Formula, Method, Remark, Upper limit of log10 k∞ (k∞ in s⁻¹) at 200 °C, Upper limit of log10 k∞ (k∞ in s⁻¹) at 300 °C, Upper limit of log10 k∞ (k∞ in s⁻¹) at 400 °C
the gas-phase reaction [Ba(OMe)2]2 → 2 Ba(OMe)2, a collision-limit estimate on ωB97M(2)//PBE0-D3(BJ), not checked against measurements, -3.6, 0.4, 3.2